PET-MAD-S 1.6 (machine-learned potential) run on Ti₅ZnAl₄ in P4/mmm, No. 123 finished: formation energy = -0.42 eV per atom
PBEsol run on La₂Zn₃NiAl₂ in P3m1, No. 156 finished: formation energy = -0.37 eV per atom